{"formula": "L12 PdCu3", "sg": "Pm-3m", "case": "(111) surface, 6.3 Å film", "xc": "MACE-MPA-0 (machine-learned potential)", "specific surface energy [J/m2]": 1.28}
{"formula": "HfZrO4 (HZO)", "sg": "Pc, No. 7", "case": "(010) surface plane, 15.7 Å thick film", "xc": "LDA", "ionization potential (IP) [eV]": 7.61}